- HfO2 on Si(001), O atom (bonded to 3 Hf at 2.03 to 2.14 Å; 2.8 Å from the defect's centre; 7.2 Å into the amorphous HfO2 from the interface) at an O vacancy (charge 0; 6.6 Å into the amorphous HfO2 from the interface) in a stack: HSE (remark: one small model of the interface) q_O (IAO, ground state) -0.74 e
- bilayer of a-HfO$_2$ on top of a-In$_2$O$_3$, N on O's site with added H (charge +6; 4.6 Å into the amorphous In2O3 from the interface; nearest its centre are O at 1.5 Å, H at 1.7 Å and N at 1.7 Å) in a stack: PBEsol on HSE06 geometries (remark: atoms' shifts narrowly missed their lab check; one small model of the interface; includes a wider rearrangement of the stack; an unsure alignment; atoms move off their sites) initial-state O 1s XPS shift produced by the defect at a single atomic site 4.0 Å from its center 0.67 eV, initial-state In 3d XPS shift produced by the defect at a single atomic site 4.1 Å from its center 0.08 eV, initial-state O 1s XPS shift produced by the defect at a single atomic site 4.1 Å from its center -0.01 eV, initial-state O 1s XPS shift produced by the defect at a single atomic site 4.2 Å from its center 0.44 eV, initial-state In 3d XPS shift produced by the defect at a single atomic site 4.3 Å from its center 0.48 eV
- amorphous multicomponent oxide with In, Ga and Zn cations in a mole ratio of 3:1:1, 10 O atoms (those within 4 Å of the defect) at an O vacancy holding one H (charge -1; as H on metal; the missing O was bonded to 4 In; nearest metals In at 2.1 Å, In at 2.1 Å, In at 2.5 Å, In at 2.6 Å and In at 2.8 Å): r²SCAN (remark: not checked against measurements; a learned potential made the glass; it may ionize in a larger cell; metals trap two of the electrons, and in HSE06 such forms are almost never as stable as charge +1; without the cell's charged background, about 0.2 eV higher per unit of positive charge) average defect-induced change in the initial-state O 1s binding energy of the same atoms -0.04 eV
- C interstitial (C_i) near the interface, nitrided SiO$_2$ on 4H-SiC polar faces, 1.2 Å into the amorphous SiO2 from interface 1, the Si face, (0001), of 4H-SiC against nitrided SiO2, bonded to 1 C + 1 H at charge +2, bonded to 1 C + 1 H + 2 Si at charge -2: r²SCAN (remark: one site in one model; the defect moves or rebonds away from this site; the same calculation in HSE06 missed its lab check) E(+1/0) − E$_V$ in terms of the 4H-SiC valence band edge 0.56 eV
- amorphous multicomponent oxide with In, Ga and Zn cations in a mole ratio of 3:2:1, O atom (bonded to 2 In, 1 Ga and 1 Zn; 2.64 Å from the defect) at an O vacancy (charge +2; the missing O was bonded to 1 In and 2 Ga; nearest metals In at 2.3 Å, Ga at 2.3 Å, Ga at 2.4 Å, In at 2.9 Å and In at 3.4 Å): HSE06 on r²SCAN geometries (remark: such values missed their lab check; a learned potential made the glass; includes a lasting rearrangement of the glass) ¹⁷O quadrupole coupling constant (C_Q) -3.32 MHz
- isolated S atom on a free-standing pristine graphene sheet, where it lands: r²SCAN+rVV10 highest harmonic wavenumber of the guest with the sheet frozen 361 cm^-1, 2nd highest harmonic normal-mode frequency of the guest with all host atoms fixed 208 cm^-1, 3rd largest harmonic wavenumber from the guest-only partial Hessian (sheet fixed) 203 cm^-1
- amorphous multicomponent oxide with In, Ga and Zn cations in a mole ratio of 1:4:1, O atom (bonded to 1 In, 1 Ga and 1 Zn; 3.39 Å from the defect) at interstitial H (charge -1; as a hydroxyl; nearest metals Ga at 2.4 Å, Ga at 2.4 Å, Ga at 2.5 Å, In at 2.6 Å and Ga at 2.8 Å): LAK on r²SCAN geometries (remark: such values missed their lab check; a learned potential made the glass; metals trap two of the electrons, and in HSE06 such forms are almost never as stable as charge +1; includes a lasting rearrangement of the glass) ¹⁷O quadrupole coupling constant (C_Q) -4.46 MHz
- rutile titania (P4$_2$/mnm), Au dopant on a Ti site (AuTi), net spin 0 μB at charge -1 and 1 μB at charge -2: r²SCAN (remark: depends on the cell's size; a lower state was found; such values missed their lab check) structural relaxation energy of the q = -1 state from the atomic positions of the q = -2 state 0.87 eV, Huang–Rhys factor in charge state -1, starting from the geometry of charge state -2 14, effective vibrational quantum ħΩ at charge -1 along the generalized coordinate Q between charge states -1 and -2 52 meV, structural relaxation energy of the q = -2 state from the atomic positions of the q = -1 state 0.73 eV, Huang–Rhys factor in charge state -2, starting from the geometry of charge state -1 13, effective vibrational quantum ħΩ at charge -2 along the generalized coordinate Q between charge states -1 and -2 45 meV
- single Ag atom inserted into an organosilicate glass network (SiCOH) with a 2:3 ratio of methyl groups to Si atoms, charge +1, Fermi level at mid-gap, mean over cells' lowest sites: r²SCAN (remark: not checked against measurements; the glass is a bond-switching model) heat of solution relative to bulk Ag 2.02 eV, solution energy referenced to the isolated Ag atom -0.85 eV
- an extra O atom in amorphous VN, begun with parallel moments, in one cell, at the highest saddle of the easiest endless path, with nearby atoms V 1.93, V 1.98, V 2.00 Å away, without zero-point energy: RPBE on rescaled PBEsol geometries (remark: not checked against measurements; the magnetic state may change with the impurity at a site; the glass itself settled at a site, which makes this unsure; a most stable site has a host atom moved to another place, and a lower one may have been missed; for H in metallic glasses such barriers are mostly above the measured ones; a learned potential made the glass) diffusivity activation energy (E$_a$) 2.08 eV
- amorphous Ga-Zn-O with Ga:Zn = 2:1, O atom (neighbours Ga at 1.88 Å (which has 4 O), Ga at 1.88 Å (4 O), Ga at 2.03 Å (5 O); 3.34 Å from the defect) at an O vacancy (charge 0; the missing O was bonded to 2 Ga and 2 Zn; nearest metals Zn at 2.1 Å, Ga at 2.2 Å, Ga at 2.2 Å, Zn at 2.3 Å and Ga at 3.5 Å), 1 eV broadening, energy scale calibrated to ZnO's measured peak: r²SCAN with half a core hole (remark: not checked against measurements; a learned potential made the glass) O K-edge XANES peak height (absolute cross section, peak 1 of 2) 1.18 Mb, O K-edge XAS peak cross-section (peak 2 of 2) 1.19 Mb
- RhSi (Pnma), dissolved Cr, rich limits set by the pure elements or spontaneous vacancies, ignoring other compounds: RPBE on r²SCAN geometries (remark: the same calculation in r2SCAN missed its lab check; this route is in doubt) Rh-rich equilibrium activation enthalpy of diffusion via V_Rh, with its most stable site as the zero of energy 5.58 eV, equilibrium activation energy for diffusion by the Rh vacancy mechanism, relative to its most stable site (Si-rich limit) 3.66 eV